First-principles data

a-SiO₂ slab with 4.1 surface OH per nm², reaction Mo(CO)6 → Mo(CO)5* + CO at a full inhibitor layer of octylphosphonic acid (bound by OctPO3H2 + OH* → PC8H18O3* + H2O; 4.1 per nm²), less one molecule per cell,, 1.45 nm² cell by HSE06-D3(BJ)//r²SCAN+rVV10 (remark: not checked against measurements; an unconfirmed saddle; one patch of a glass that a learned potential made; the reference layer relaxed to a lower form; the slab has a lower form) → transition-state energy (relative to the separated reactants) 1.56 eV, activation barrier (from the adsorbed state) 2.07 eV, shift of the transition-state energy by the inhibitor (inhibited less uninhibited surface, each at its best site) 1.31 eV
bare Ru(0001) surface, reaction Hf(NMe2)4 → C8H23HfN4* + H* (by C-H scission; Hf(NMe2)4 = tetrakis(dimethylamido)hafnium) at a full inhibitor layer of phenol (bound by phenol → C6H5O* + ½ H2; 2.5 per nm²), less one molecule per cell,, 1.57 nm² cell, gas at 10 Pa by transition-state theory on optB88-vdW//r²SCAN+rVV10 (remark: not checked against measurements; an unconfirmed saddle; with estimated vibrations) → Arrhenius activation energy of the reaction from the adsorbed state (250 °C) 0.52 eV, log10 of the rate constant of the reaction from the adsorbed state in s⁻¹ (250 °C) 3.6, log10 of the reverse rate constant in s⁻¹ (250 °C) 7.3, log10 of the reaction probability per collision (250 °C) -5.0
bare W(110) surface, reaction C4H12NSi* → CH3* + C3H9NSi* at a full inhibitor layer of bis(dimethylamino)dimethylsilane (bound by SiMe2(NMe2)2 → SiC4H12N* + C2H6N*; 1.3 per nm²), 1.48 nm² cell by r²SCAN+rVV10 → Bader charge of the reacting Si atom at the transition state 1.40 e, Bader charge of the reacting C atom at the transition state -0.46 e, Bader charge of the reacting N atom at the transition state -1.46 e
bare Cu(111) surface, reaction [C2H3O2]* + CoCp(CO)2 → [C2H3O2]Co(C5H5)(CO)* + CO (CoCp(CO)2 = dicarbonyl(cyclopentadienyl)cobalt) at a full inhibitor layer of acetic acid (bound by AcOH → C2H3O2* + ½ H2; 6.7 per nm²), less one molecule per cell,, 1.48 nm² cell by r²SCAN+rVV10 (remark: not checked against measurements) → reaction energy (from the separated reactants to the adsorbed products) 1.11 eV, reaction energy (from the separated reactants to the separated products) 1.14 eV